Simulation summary

Q: What does PBE0 give for ordered CsRb$_{1.5}$K$_{0.5}$TaO$_4$ (space group P1, triclinic)?
A: The volume per atom is 23.4 Å³/atom.

Task: estimate the r²SCAN+rVV10 result for NaAlSn4Ge (space group P1).
Answer: volume per atom 29.5 Å³/atom

Task: estimate the r2SCAN result for Zn$_2$BiSb$_3$ (space group P4$_1$, tetragonal).
Answer: magnetic moment 0.00 Bohr magnetons per atom

Task: estimate the r2SCAN result for the (001) surface of Ir$_2$Pt$_3$P$_{10}$ (space group Pc, monoclinic) (remark: may be polar).
Answer: E$_{surf}$ 1.82 J m-2

Q: What does r2SCAN give for Pt$_2$Cu$_3$ (space group P6$_3$/mmc, hexagonal)?
A: The formation energy from the elements is -0.13 eV/atom.

Task: estimate the r²SCAN+rVV10 result for CoMoTe4 (space group P63/mmc).
Answer: magnetic moment 0.00 Bohr magnetons per atom

Task: estimate the r2SCAN result for ZnSnN2 (space group P-4m2).
Answer: volume per atom 13.5 Å³/atom

Q: What does r2SCAN give for Bi2Te3-type diindium tritelluride?
A: The E$_p$,mid/E$_p$,max of the three principal plasma energies is 0.74, the planar-surface α$_s$ is 50 %, the localised surface plasmon Q factor (−ε$_1$/ε$_2$) for 1064 nm light is 0.00, the reflectivity R(λ = 1064 nm) is 51 % and the absolute reflectance anisotropy between polarizations at 1064 nm is 7 points.

Q: What does r²SCAN, with independent particles give for LaNiRuP$_2$ (space group I$\bar{4}$m2, tetragonal)?
A: The k$_{film}$(248 nm) is 1.96 and the thin-film refractive index (n) at λ = 248 nm is 2.25.

Q: What does Boltzmann equation in r²SCAN+rVV10 give for kesterite Ag$_2$ZnSnTe$_4$ (temperature: 300)?
A: The mean κ$_{lat}$ at room temperature obtained by solving the phonon Boltzmann equation with r2SCAN force constants is 1.48 W/mK, the minimum principal component of κ$_{ph}$(300 K) from the BTE at the r²SCAN level is 1.45 W/mK, the highest-to-lowest directional ratio of lattice thermal conductivity κ$_l$ at room temperature obtained by solving the BTE with r2SCAN force constants is 1.05, the average relative linewidth ⟨Γ/ω⟩ at room temperature from the r2SCAN phonon Boltzmann equation is 4.23 % and the relative coherence contribution to the lattice thermal conductivity at room temperature (BTE, r2SCAN) is 5.73 %.

Q: What does r²SCAN+rVV10 give for Be$_3$TeSe$_2$ (space group Cmc2$_1$, orthorhombic)?
A: The computed bandgap is 3.17 eV.

Q: What does Boltzmann equation in r²SCAN+rVV10 give for HgAsP (space group Pna2$_1$, orthorhombic) (temperature: 300)?
A: The mean κ$_{lat}$ at room temperature obtained by solving the phonon Boltzmann equation with r2SCAN force constants is 1.09 W/mK, the minimum principal component of κ$_{ph}$(300 K) from the BTE at the r²SCAN level is 0.85 W/mK, the highest-to-lowest directional ratio of lattice thermal conductivity κ$_l$ at room temperature obtained by solving the BTE with r2SCAN force constants is 1.53, the average relative linewidth ⟨Γ/ω⟩ at room temperature from the r2SCAN phonon Boltzmann equation is 2.29 % and the relative coherence contribution to the lattice thermal conductivity at room temperature (BTE, r2SCAN) is 5.93 %.